DFT results

| Formula | Space group | Case | Theory | Computed band gap [eV] | measured |
|---|---|---|---|---|---|
| rhombohedral MgS$_{4}$SeZn$_{4}$ | R3m | +4.5% strain along the [0001] axis, no transverse cell relaxation | PBE | 1.3 | - |
| tetragonal SrTiO$_{3}$ (strontium titanate) | P4mm | - | HSE06 | 3.4 | SrTiO3 (perovskite, Pm-3m): band gap 3.25 eV (indirect) |
| orthorhombic As$_{2}$Br$_{3}$Ca$_{6}$Cl$_{3}$ | Pmmm | -4.5% isotropic strain within the (001) plane | HSE06 | 2.2 | - |
| orthorhombic Cu$_{2}$NiSn | Cmcm | (001) plane strained biaxially by +1%, remaining dimensions unchanged | PBEsol | 0.0 | - |